[PBEsol+SOC + Landauer transport] Σ51 (551)[1-10] symmetric tilt grain boundary in rock-salt HfN (remark: the same calculation in r2SCAN missed its lab check on pure metals' clean boundaries; a lower structure may exist): ASR (area-specific resistance) = 0.831 fΩ m², ⟨R⟩, average electron reflection probability = 48.5 %, Landauer G/A = 0.5832 ×10¹⁵ S/m²
[r2SCAN + Landauer transport] Σ57 (445)[1-10] symmetric tilt grain boundary in bcc W (remark: this method missed its lab check; may not be converged): ASR (area-specific resistance) = 1.40 fΩ m², ⟨R⟩, average electron reflection probability = 54.2 %, Landauer G/A = 0.3863 ×10¹⁵ S/m²